Relaxed structures from a DFT study of CH3 adsorbed on Al/Sc-terminated Al3Sc(111) precovered with 2.5 acac per nm²

They can include metastable forms and reference structures, such as a clean host or a free molecule. Learned potentials proposed many of the starting structures, and made any amorphous part.

A slab (Al84C26H38O10Sc28), relaxed in rev-vdW-DF2 with the first 56 atoms held:
186
Lattice="15.3199 0 0 -7.66 13.2674 0 0 0 25" pbc="T T F"
Sc 0 0 6
Al 7.66 0 6
Al 2.736 0.948 6
Al 10.396 0.948 6
Sc 5.471 1.895 6
Al 13.131 1.895 6
Al 0.547 2.843 6
Al 8.207 2.843 6
Al 3.283 3.791 6
Sc 10.943 3.791 6
Al -1.641 4.738 6
Al 6.019 4.738 6
Sc 1.094 5.686 6
Al 8.754 5.686 6
Al -3.83 6.634 6
Al 3.83 6.634 6
Al -1.094 7.581 6
Sc 6.566 7.581 6
Al 1.641 8.529 6
Al 9.301 8.529 6
Sc -3.283 9.477 6
Al 4.377 9.477 6
Al -0.547 10.424 6
Al 7.113 10.424 6
Al -5.471 11.372 6
Sc 2.189 11.372 6
Al -2.736 12.32 6
Al 4.924 12.32 6
Al 6.019 0.316 8.364
Al 13.678 0.316 8.364
Al 1.094 1.264 8.364
Sc 8.754 1.264 8.364
Al 3.83 2.211 8.364
Al 11.49 2.211 8.364
Sc -1.094 3.159 8.364
Al 6.566 3.159 8.364
Al 1.641 4.107 8.364
Al 9.301 4.107 8.364
Sc 4.377 5.054 8.364
Al 12.037 5.054 8.364
Al -0.547 6.002 8.364
Al 7.113 6.002 8.364
Al 2.189 6.95 8.364
Sc 9.848 6.95 8.364
Al -2.736 7.897 8.364
Al 4.924 7.897 8.364
Sc 0 8.845 8.364
Al 7.66 8.845 8.364
Al -4.924 9.793 8.364
Al 2.736 9.793 8.364
Al -2.189 10.74 8.364
Sc 5.471 10.74 8.364
Al 0.547 11.688 8.364
Al 8.207 11.688 8.364
Sc -4.377 12.636 8.364
Al 3.283 12.636 8.364
Sc 12.059 0.642 10.714
Sc 2.234 2.523 10.74
Al 4.949 3.49 10.74
Al 12.578 3.494 10.709
Sc -2.159 6.312 10.748
Al -4.358 8.186 10.705
Sc 3.297 8.218 10.654
Al -1.626 9.149 10.68
Al -3.837 11.087 10.731
Sc -1.071 11.965 10.712
Al 6.607 12.029 10.719
Al 4.371 0.59 10.824
Al -0.529 1.595 10.84
Al 7.092 1.58 10.79
Al 9.845 2.508 10.768
Al 0.027 4.411 10.793
Sc 7.684 4.395 10.841
Al 2.74 5.391 10.785
Al 10.388 5.405 10.781
Al 5.478 6.343 10.76
Al 8.207 7.289 10.841
Al 6.018 9.171 10.768
Al 1.111 10.08 10.778
Sc 8.764 10.095 10.768
Al 3.845 11.057 10.754
Al -6.033 12.949 10.799
Al 1.652 12.944 10.829
Al 0.553 7.273 10.875
Al 3.359 3.881 13.021
Al 5.91 4.874 13.028
Sc -3.274 9.481 12.97
Al 4.38 9.497 13.031
Al 7.007 10.551 13.042
Al 4.911 12.241 12.998
Al 10.431 0.906 13.12
Al 13.055 1.954 13.116
Al 0.557 2.861 13.074
Sc 10.881 3.777 13.11
Al -1.712 4.585 13.07
Al 3.763 6.606 13.092
Al -3.816 6.689 13.131
Al 1.701 8.522 13.149
Al -0.606 10.251 13.098
Al -5.371 11.388 13.138
Al -2.708 12.253 13.123
Al -0.068 13.245 13.101
Sc 5.424 1.908 13.218
Al 8.808 5.792 13.174
Al -1.194 7.636 13.241
Al 9.418 8.555 13.231
Al 2.719 0.936 13.257
Sc 2.197 11.301 13.258
Sc 6.564 7.687 13.417
Sc 15.278 0.037 13.491
Al 8.253 2.563 13.487
Sc 1.031 5.688 13.473
O 3.54 12.76 14.255
O 0.535 12.1 14.473
O 9.4 3.504 14.609
O 13.753 1.118 14.698
O 6.796 2.713 14.739
O 8.204 8.368 14.743
O -0.438 6.738 14.754
C 3.565 1.228 15.12
C 8.957 4.83 15.069
H 4.633 1.419 15.347
O 5.649 7.612 15.272
C 3.137 11.741 15.332
O 1.542 4.962 15.357
O -7.064 12.911 15.443
H 5.195 10.993 15.493
H 3.355 0.251 15.587
H 2.979 2.004 15.641
C 6.675 3.792 15.593
H 10.979 5.443 15.622
C 7.627 4.754 15.702
H 4.529 3.864 15.806
C 0.814 12.46 15.777
H 12.553 3.233 15.916
C 13.621 1.381 15.988
H -2.688 7.478 16.038
C 8.272 8.643 16.038
H 11.515 1.802 16.055
C 9.979 5.336 16.078
C -0.678 6.74 16.057
H -5.605 10.225 16.128
C 4.36 11.345 16.12
H 6.994 0.702 16.165
H -4.909 8.603 16.177
C 2.081 12.283 16.202
H -1.458 8.72 16.299
C 12.47 2.241 16.396
C 5.437 3.797 16.433
H 7.397 5.577 16.385
C 1.054 5.018 16.543
H 9.681 6.32 16.47
C -1.73 7.68 16.55
C 5.924 7.937 16.485
C 9.563 9.21 16.536
H -1.196 12.308 16.492
C 0.274 0.008 16.628
C -0.334 12.995 16.562
H 4.085 10.515 16.789
H 4.737 12.174 16.755
C 14.512 0.867 16.92
H 10.054 4.63 16.928
C 0.009 5.893 16.915
C 7.185 8.432 16.882
H 5.366 2.869 17.024
H 5.451 4.65 17.123
H 3.905 8.255 17.107
H 1.377 3.035 17.25
H 2.312 12.507 17.253
H 12.438 2.373 17.485
C 1.637 4.067 17.549
H 2.735 4.136 17.544
C 4.813 7.755 17.481
H -5.51 12.686 17.493
H 4.561 6.685 17.564
H -1.867 7.591 17.634
H 9.583 9.258 17.632
H -0.053 13.124 17.616
C -6.577 12.696 17.758
H 7.324 8.677 17.935
H 8.434 11.649 17.92
H 14.328 1.111 17.966
H -0.282 5.913 17.965
H 5.067 8.143 18.475
H 1.259 4.245 18.564
H -6.721 13.245 18.697

A slab (Al84C26H38O10Sc28), relaxed in rev-vdW-DF2 with the first 56 atoms held:
186
Lattice="15.3199 0 0 -7.66 13.2674 0 0 0 25" pbc="T T F"
Sc 0 0 6
Al 7.66 0 6
Al 2.736 0.948 6
Al 10.396 0.948 6
Sc 5.471 1.895 6
Al 13.131 1.895 6
Al 0.547 2.843 6
Al 8.207 2.843 6
Al 3.283 3.791 6
Sc 10.943 3.791 6
Al -1.641 4.738 6
Al 6.019 4.738 6
Sc 1.094 5.686 6
Al 8.754 5.686 6
Al -3.83 6.634 6
Al 3.83 6.634 6
Al -1.094 7.581 6
Sc 6.566 7.581 6
Al 1.641 8.529 6
Al 9.301 8.529 6
Sc -3.283 9.477 6
Al 4.377 9.477 6
Al -0.547 10.424 6
Al 7.113 10.424 6
Al -5.471 11.372 6
Sc 2.189 11.372 6
Al -2.736 12.32 6
Al 4.924 12.32 6
Al 6.019 0.316 8.364
Al 13.678 0.316 8.364
Al 1.094 1.264 8.364
Sc 8.754 1.264 8.364
Al 3.83 2.211 8.364
Al 11.49 2.211 8.364
Sc -1.094 3.159 8.364
Al 6.566 3.159 8.364
Al 1.641 4.107 8.364
Al 9.301 4.107 8.364
Sc 4.377 5.054 8.364
Al 12.037 5.054 8.364
Al -0.547 6.002 8.364
Al 7.113 6.002 8.364
Al 2.189 6.95 8.364
Sc 9.848 6.95 8.364
Al -2.736 7.897 8.364
Al 4.924 7.897 8.364
Sc 0 8.845 8.364
Al 7.66 8.845 8.364
Al -4.924 9.793 8.364
Al 2.736 9.793 8.364
Al -2.189 10.74 8.364
Sc 5.471 10.74 8.364
Al 0.547 11.688 8.364
Al 8.207 11.688 8.364
Sc -4.377 12.636 8.364
Al 3.283 12.636 8.364
Sc 8.771 10.098 10.612
Al 4.388 0.644 10.711
Al 7.095 1.579 10.697
Al -0.024 4.416 10.739
Sc 7.672 4.41 10.712
Al 2.72 5.355 10.71
Sc 3.318 8.19 10.727
Al 6.039 9.135 10.746
Al -3.805 11.035 10.734
Al 3.831 11.054 10.695
Al 1.666 12.946 10.742
Sc 12.081 0.645 10.753
Al -0.507 1.576 10.794
Al 9.819 2.484 10.834
Al 4.908 3.515 10.753
Al 12.559 3.47 10.765
Al 10.395 5.342 10.756
Al 5.477 6.317 10.827
Sc -2.185 6.36 10.814
Al 0.553 7.277 10.753
Al 8.18 7.278 10.762
Al -4.389 8.185 10.786
Al -1.625 9.164 10.813
Al 1.112 10.092 10.755
Sc -1.031 12.022 10.757
Al 6.561 11.97 10.828
Al -6.005 12.943 10.816
Sc 2.226 2.518 10.86
Al -2.773 12.283 12.93
Al -1.767 4.654 12.98
Al 5.975 4.694 13.024
Al 8.746 5.808 13.004
Al 1.703 8.522 13.031
Al 9.318 8.541 13.04
Al 4.409 9.641 13.04
Al 7.16 10.321 13.015
Al -5.478 11.298 13.032
Al 10.382 0.866 13.072
Sc 5.395 1.885 13.074
Al 0.477 2.947 13.062
Sc 1.026 5.724 13.118
Sc 2.169 11.361 13.129
Al 4.893 12.277 13.093
Sc 10.768 3.711 13.244
Al 3.733 6.562 13.188
Sc -3.297 9.436 13.165
Al -0.509 10.419 13.188
Al 7.728 0.206 13.275
Al 13.255 1.999 13.262
Al 8.048 2.905 13.289
Sc 7.68 13.226 13.307
Al 2.8 0.705 13.408
Al 11.35 6.523 13.383
Al -0.96 7.716 13.367
Al 3.247 3.943 13.476
Sc 6.517 7.575 13.455
O -2.142 11.016 14.267
O 10.882 1.941 14.465
O 0.593 11.009 14.533
O 4.016 1.488 14.578
O -2.233 8.286 14.591
O 6.074 12.636 14.568
O 1.442 0.699 14.749
O -0.204 6.494 14.654
O 4.712 7.279 14.692
C 12.236 1.846 15.081
C 8.808 3.634 15.101
C 0.281 12.343 15.093
C 3.597 2.763 15.208
C -3.085 7.239 15.177
H 9.757 4.175 15.302
H 12.208 4.008 15.436
H 8.017 4.327 15.439
O 7.294 7.761 15.374
C -2.095 11.639 15.534
H 2.409 12.689 15.475
H 5.666 3.372 15.572
H -4.715 8.624 15.646
C -0.924 6.001 15.722
C 5.379 12.8 15.743
C 1.457 1.538 15.845
H 8.826 2.75 15.759
H -4.224 11.832 15.759
C -2.229 6.29 15.923
C -0.978 12.31 15.866
C 12.31 0.639 15.956
C 2.384 2.506 16.018
C 12.339 3.061 15.989
H 2.744 6.093 16.046
C 4.479 7.333 15.998
H 2.389 7.823 16.019
C 1.439 12.716 16.002
C 4.726 3.219 16.127
H 0.337 4.301 16.065
C -4.085 7.864 16.139
H 5.127 10.72 16.187
C -3.337 11.534 16.347
H 8.986 0.475 16.386
H -0.617 1.326 16.37
C 3.08 7.069 16.439
H 13.333 3.117 16.455
H 10.555 7.082 16.514
H 4.472 4.179 16.605
C -0.112 5.139 16.629
C 6.839 7.866 16.567
H -3.502 10.501 16.688
C 5.501 11.638 16.674
C 0.378 1.247 16.831
H 11.573 3.02 16.789
H -2.695 5.811 16.789
H -0.997 12.869 16.806
H 11.752 0.688 16.902
H 4.905 2.468 16.92
H 2.27 3.125 16.912
C 5.483 7.648 16.9
H 6.562 11.457 16.918
H 1.5 12.017 16.858
H -3.572 8.324 17.005
H 0.716 5.718 17.068
H 0.475 0.213 17.205
H -3.265 12.188 17.227
H 8.396 9.124 17.313
H -0.721 4.737 17.449
H 2.998 7.071 17.533
C 7.829 8.236 17.635
H 4.939 11.81 17.602
H 0.429 1.933 17.688
H 8.561 7.422 17.762
H 5.199 7.721 17.95
H 7.348 8.435 18.601

A slab (Al84C26H38O10Sc28), relaxed in rev-vdW-DF2 with the first 56 atoms held:
186
Lattice="15.3199 0 0 -7.66 13.2674 0 0 0 25" pbc="T T F"
Sc 0 0 6
Al 7.66 0 6
Al 2.736 0.948 6
Al 10.396 0.948 6
Sc 5.471 1.895 6
Al 13.131 1.895 6
Al 0.547 2.843 6
Al 8.207 2.843 6
Al 3.283 3.791 6
Sc 10.943 3.791 6
Al -1.641 4.738 6
Al 6.019 4.738 6
Sc 1.094 5.686 6
Al 8.754 5.686 6
Al -3.83 6.634 6
Al 3.83 6.634 6
Al -1.094 7.581 6
Sc 6.566 7.581 6
Al 1.641 8.529 6
Al 9.301 8.529 6
Sc -3.283 9.477 6
Al 4.377 9.477 6
Al -0.547 10.424 6
Al 7.113 10.424 6
Al -5.471 11.372 6
Sc 2.189 11.372 6
Al -2.736 12.32 6
Al 4.924 12.32 6
Al 6.019 0.316 8.364
Al 13.678 0.316 8.364
Al 1.094 1.264 8.364
Sc 8.754 1.264 8.364
Al 3.83 2.211 8.364
Al 11.49 2.211 8.364
Sc -1.094 3.159 8.364
Al 6.566 3.159 8.364
Al 1.641 4.107 8.364
Al 9.301 4.107 8.364
Sc 4.377 5.054 8.364
Al 12.037 5.054 8.364
Al -0.547 6.002 8.364
Al 7.113 6.002 8.364
Al 2.189 6.95 8.364
Sc 9.848 6.95 8.364
Al -2.736 7.897 8.364
Al 4.924 7.897 8.364
Sc 0 8.845 8.364
Al 7.66 8.845 8.364
Al -4.924 9.793 8.364
Al 2.736 9.793 8.364
Al -2.189 10.74 8.364
Sc 5.471 10.74 8.364
Al 0.547 11.688 8.364
Al 8.207 11.688 8.364
Sc -4.377 12.636 8.364
Al 3.283 12.636 8.364
Sc 8.77 10.098 10.612
Al 4.387 0.644 10.711
Al 7.095 1.578 10.698
Al -0.025 4.415 10.739
Sc 7.671 4.41 10.713
Al 2.72 5.355 10.71
Sc 3.317 8.19 10.726
Al 6.039 9.134 10.747
Al -3.805 11.035 10.734
Al 3.83 11.054 10.694
Al 1.666 12.946 10.742
Sc 12.081 0.644 10.753
Al -0.507 1.575 10.794
Al 9.818 2.484 10.834
Al 4.908 3.514 10.753
Al 12.559 3.47 10.765
Al 10.395 5.341 10.756
Al 5.477 6.317 10.827
Sc -2.185 6.36 10.814
Al 0.553 7.276 10.752
Al 8.18 7.278 10.762
Al -4.39 8.185 10.786
Al -1.626 9.164 10.813
Al 1.111 10.092 10.755
Sc -1.032 12.022 10.757
Al 6.561 11.969 10.828
Al -6.006 12.943 10.815
Sc 2.226 2.518 10.861
Al -2.774 12.282 12.93
Al -1.768 4.652 12.98
Al 5.974 4.693 13.024
Al 8.747 5.806 13.003
Al 1.702 8.522 13.028
Al 9.316 8.54 13.042
Al 4.409 9.64 13.039
Al 7.16 10.319 13.017
Al -5.478 11.297 13.031
Al 10.381 0.865 13.073
Sc 5.395 1.885 13.075
Al 0.476 2.946 13.062
Sc 1.025 5.724 13.117
Sc 2.168 11.36 13.129
Al 4.892 12.276 13.092
Sc 10.768 3.71 13.243
Al 3.731 6.563 13.186
Sc -3.297 9.435 13.165
Al -0.51 10.418 13.188
Al 7.727 0.205 13.276
Al 13.254 1.998 13.262
Al 8.047 2.905 13.29
Sc 7.679 13.224 13.306
Al 2.8 0.704 13.408
Al 11.35 6.521 13.381
Al -0.961 7.716 13.367
Al 3.245 3.943 13.478
Sc 6.517 7.572 13.456
O -2.143 11.015 14.267
O 10.882 1.94 14.465
O 0.593 11.009 14.533
O 4.015 1.488 14.578
O -2.233 8.285 14.591
O 6.074 12.632 14.567
O 1.441 0.697 14.749
O -0.203 6.494 14.654
O 4.707 7.288 14.689
C 12.236 1.842 15.081
C 8.807 3.634 15.102
C 0.279 12.342 15.094
C 3.594 2.762 15.209
C -3.085 7.237 15.176
H 9.757 4.174 15.302
H 12.209 4.004 15.439
H 8.017 4.327 15.44
O 7.295 7.731 15.378
C -2.097 11.637 15.534
H 2.406 12.69 15.478
H 5.663 3.372 15.574
H -4.717 8.62 15.645
C -0.925 5.999 15.721
C 5.377 12.794 15.742
C 1.456 1.535 15.845
H 8.825 2.749 15.759
H -4.226 11.827 15.76
C -2.23 6.287 15.921
C -0.981 12.307 15.867
C 12.309 0.634 15.955
C 2.381 2.505 16.018
C 12.34 3.057 15.991
H 2.712 6.134 16.028
C 4.473 7.338 15.995
H 2.393 7.871 16.018
C 1.436 12.716 16.004
C 4.722 3.22 16.129
H 0.337 4.299 16.063
C -4.086 7.86 16.138
H 5.123 10.714 16.182
C -3.339 11.53 16.348
H 8.981 0.473 16.39
H -0.618 1.321 16.369
C 3.067 7.099 16.432
H 13.334 3.111 16.456
H 10.556 7.077 16.513
H 4.468 4.182 16.604
C -0.113 5.136 16.628
C 6.84 7.822 16.572
H -3.503 10.496 16.688
C 5.497 11.631 16.671
C 0.377 1.242 16.831
H 11.575 3.014 16.791
H -2.696 5.807 16.786
H -1 12.866 16.808
H 11.75 0.682 16.9
H 4.901 2.471 16.923
H 2.266 3.123 16.913
C 5.48 7.626 16.901
H 6.558 11.449 16.916
H 1.497 12.015 16.859
H -3.573 8.321 17.004
H 0.714 5.716 17.069
H 0.474 0.208 17.203
H -3.268 12.183 17.227
H 8.424 9.031 17.349
H -0.723 4.734 17.446
H 2.984 7.093 17.526
C 7.838 8.148 17.648
H 4.935 11.802 17.598
H 0.426 1.926 17.689
H 8.551 7.315 17.757
H 5.197 7.692 17.951
H 7.36 8.334 18.618

A slab (Al84C26H38O10Sc28), relaxed in rev-vdW-DF2 with the first 56 atoms held:
186
Lattice="15.3199 0 0 -7.66 13.2674 0 0 0 25" pbc="T T F"
Sc 0 0 6
Al 7.66 0 6
Al 2.736 0.948 6
Al 10.396 0.948 6
Sc 5.471 1.895 6
Al 13.131 1.895 6
Al 0.547 2.843 6
Al 8.207 2.843 6
Al 3.283 3.791 6
Sc 10.943 3.791 6
Al -1.641 4.738 6
Al 6.019 4.738 6
Sc 1.094 5.686 6
Al 8.754 5.686 6
Al -3.83 6.634 6
Al 3.83 6.634 6
Al -1.094 7.581 6
Sc 6.566 7.581 6
Al 1.641 8.529 6
Al 9.301 8.529 6
Sc -3.283 9.477 6
Al 4.377 9.477 6
Al -0.547 10.424 6
Al 7.113 10.424 6
Al -5.471 11.372 6
Sc 2.189 11.372 6
Al -2.736 12.32 6
Al 4.924 12.32 6
Al 6.019 0.316 8.364
Al 13.678 0.316 8.364
Al 1.094 1.264 8.364
Sc 8.754 1.264 8.364
Al 3.83 2.211 8.364
Al 11.49 2.211 8.364
Sc -1.094 3.159 8.364
Al 6.566 3.159 8.364
Al 1.641 4.107 8.364
Al 9.301 4.107 8.364
Sc 4.377 5.054 8.364
Al 12.037 5.054 8.364
Al -0.547 6.002 8.364
Al 7.113 6.002 8.364
Al 2.189 6.95 8.364
Sc 9.848 6.95 8.364
Al -2.736 7.897 8.364
Al 4.924 7.897 8.364
Sc 0 8.845 8.364
Al 7.66 8.845 8.364
Al -4.924 9.793 8.364
Al 2.736 9.793 8.364
Al -2.189 10.74 8.364
Sc 5.471 10.74 8.364
Al 0.547 11.688 8.364
Al 8.207 11.688 8.364
Sc -4.377 12.636 8.364
Al 3.283 12.636 8.364
Sc 8.771 10.088 10.621
Al 4.416 0.676 10.734
Al 12.595 3.481 10.728
Al -0.016 4.422 10.725
Sc 7.653 4.398 10.719
Al 2.724 5.353 10.713
Al 0.559 7.277 10.736
Sc 3.324 8.199 10.716
Al 1.119 10.087 10.739
Al 3.832 11.063 10.696
Sc -1.04 12.003 10.728
Al 1.667 12.933 10.72
Sc 12.083 0.658 10.759
Al -0.507 1.573 10.789
Al 7.119 1.579 10.761
Al 9.862 2.496 10.754
Al 4.896 3.494 10.762
Al 10.377 5.36 10.768
Al 5.476 6.329 10.818
Sc -2.184 6.37 10.802
Al 8.202 7.243 10.817
Al -4.384 8.193 10.787
Al 6.05 9.136 10.758
Al -1.632 9.166 10.811
Al -3.808 11.056 10.752
Al 6.567 11.976 10.835
Al -5.997 12.944 10.839
Sc 2.211 2.515 10.866
Al -1.721 4.672 12.935
Al 10.35 0.905 13.035
Al 5.949 4.769 12.996
Al 1.691 8.519 12.997
Al 9.327 8.514 13.046
Al 4.416 9.654 13.034
Al 7.161 10.341 13.031
Al -5.479 11.302 13.045
Al -2.754 12.341 12.952
Al 7.741 0.073 13.133
Al 0.456 2.944 13.072
Al 8.126 2.871 13.127
Sc 10.898 3.701 13.137
Sc 1.023 5.741 13.107
Al -0.52 10.414 13.132
Sc 2.171 11.363 13.129
Al 4.892 12.293 13.093
Sc 5.481 1.914 13.17
Al 8.773 5.663 13.163
Al 3.727 6.597 13.184
Sc -3.296 9.46 13.168
Al 13.255 2.001 13.255
Al -0.969 7.709 13.341
Sc -7.627 13.242 13.327
Al 3.226 3.965 13.429
Al 11.352 6.532 13.4
Al 2.869 0.75 13.491
Sc 6.532 7.572 13.47
O -2.129 11.036 14.261
O 10.701 2.028 14.46
O 0.597 10.892 14.505
O -0.237 6.456 14.632
O -2.219 8.301 14.573
O 6.015 12.783 14.578
O 4.011 1.692 14.653
O 4.698 7.343 14.687
O 1.492 0.653 14.791
C 12.09 1.985 15.03
C 0.364 12.253 15.029
C 7.432 2.581 15.054
C 3.448 2.934 15.243
C -3.08 7.273 15.185
H 11.983 4.162 15.348
H 6.538 1.998 15.352
O 7.28 7.798 15.394
H 2.521 12.515 15.369
H 8.291 2.034 15.476
C -2.031 11.666 15.518
H 7.374 3.559 15.558
H -4.686 8.699 15.623
H 5.31 4.026 15.659
C -0.94 6.015 15.733
C 5.292 12.96 15.734
H -4.146 11.934 15.787
C -0.884 12.3 15.821
C 12.208 0.795 15.925
C 1.41 1.526 15.86
C 12.169 3.224 15.907
C 1.558 12.565 15.914
C 2.246 2.574 16.024
C -2.231 6.339 15.955
H 2.592 6.407 15.975
C 4.442 7.476 15.983
H 2.409 8.162 16.001
H 0.247 4.268 16.067
C -4.071 7.936 16.131
C 4.452 3.587 16.186
H 5.017 10.889 16.199
H 9.16 0.316 16.326
H 13.172 3.33 16.343
H -0.663 1.265 16.381
C 3.018 7.331 16.402
C -3.258 11.612 16.359
H 10.553 7.176 16.52
C -0.133 5.139 16.63
C 6.812 7.931 16.578
H 11.421 3.17 16.722
H 3.953 4.409 16.724
H -3.45 10.587 16.711
H 1.61 11.839 16.748
C 5.395 11.808 16.681
C 0.336 1.188 16.836
H -2.69 5.898 16.843
H -0.859 12.867 16.756
H 11.64 0.845 16.865
H 4.823 2.864 16.936
H 2.057 3.188 16.908
C 5.443 7.777 16.893
H 6.45 11.619 16.938
H 0.743 5.681 17.021
H -3.55 8.404 16.988
H 0.454 0.148 17.186
H -3.145 12.269 17.232
H 8.395 9.145 17.345
H -0.727 4.785 17.484
H 2.922 7.313 17.496
H 4.824 11.995 17.6
H 0.372 1.855 17.707
C 7.802 8.27 17.657
H 8.511 7.436 17.784
H 5.144 7.896 17.934
H 7.319 8.476 18.62
